Computed values

compound	space group	case	method	result
Zr3Nb3GeSi2	P-62m, hexagonal	-	optB88-vdW	density of states within about 0.4 eV of the Fermi level 0.647 states/eV per atom
In2Te(100) slab	C2/m, monoclinic	12.5 Å film	DFT-PBEsol	work function 4.0 eV
Fr5Br2I3(110) slab	C2/m, monoclinic	5.1 Å film	DFT-r2SCAN	computed band gap 3.9 eV
NbZr2ScC4	Imma, orthorhombic	-	DFT-PBEsol	computed band gap 0.0 eV
Sn4AuSb3	Pmn2_1, orthorhombic	In incorporated on the Sn sublattice (site 1 of 3), 1 in 16	r2SCAN-L	density of states within about 0.4 eV of the Fermi level 0.237 states/eV per atom
InCu3(0001) slab	P6_3/mmc, hexagonal	4.3 Å film	DFT-r2SCAN	density of states within about 0.2 eV of the Fermi level 0.418 states/eV per atom
LiNaO2(11-20) slab	P6_3/mmc, hexagonal	8.2 Å film	DFT-HSE06	ionization energy 4.7 eV
wurtzite MgTe	-	Cr incorporated on the Mg sublattice, 1 in 18	DFT-PBEsol	net spin moment of the cell 4 μB; largest spin moment on one atom 3.643 μB